ωB97X-D3(BJ) run on gas-phase proton-transfer reaction ZnCl2 + HI → ZnClI + HCl finished: Zn-I distance (new bond in the first product) = 2.39 Å, Zn-I Mayer bond order (new bond in the first product) = 1.20, Hirshfeld charge on the Zn in the first product = 0.49 e, H-Cl distance (new bond in the second product) = 1.28 Å, H-Cl Mayer bond order (new bond in the second product) = 0.99